compound; symmetry; method; E_f [eV atom⁻¹]
CsGaS2-mC16; C2/c; r2SCAN; -1.25